{"compound": "trigonal ReTc3O", "space_group": "P-3m1", "method": "r2SCAN", "energy above competing phases [meV/atom]": 16, "states at Fermi level [per eV per atom]": 0.56}